Q: What does PET-OMat-S (machine-learned potential) give for Al5GaP5Sb (P3m1, trigonal)?
A: The shear modulus (Hill average) is 40.64 GPa, the Young's modulus (Hill average) is 102.6 GPa, the elastic constant C11 is 128.5 GPa, the elastic constant C12 is 44.89 GPa, the elastic constant C13 is 38.21 GPa and the elastic constant C33 is 149.8 GPa.

Q: What does MACE-MPA-0 (machine-learned potential) give for Al2NiCo (Cm, monoclinic)?
A: The shear modulus (Hill average) is 78.21 GPa, the Young's modulus (Hill average) is 201.1 GPa, the Poisson's ratio (Hill average) is 0.286, the longitudinal speed of sound in a polycrystal is 6.642 km/s, the transverse speed of sound in a polycrystal is 3.637 km/s and the elastic Debye temperature is 526.7 K.

Q: What does SevenNet-0+D3(BJ) (machine-learned potential) give for As2OSe2 (P2_1, monoclinic)?
A: The shear modulus (Hill average) is 9.42 GPa, the Young's modulus (Hill average) is 25.15 GPa, the highest zone-centre vibration of the computed cell is 683.2 cm⁻¹ and the Poisson's ratio (Hill average) is 0.335.

Q: What does MACE-MPA-0 (machine-learned potential) give for NbHf3C2N2 (Pmm2, orthorhombic)?
A: The shear modulus (Hill average) is 174.6 GPa, the Young's modulus (Hill average) is 434.1 GPa, the Poisson's ratio (Hill average) is 0.243, the longitudinal speed of sound in a polycrystal is 6.567 km/s, the transverse speed of sound in a polycrystal is 3.825 km/s and the elastic Debye temperature is 554.3 K.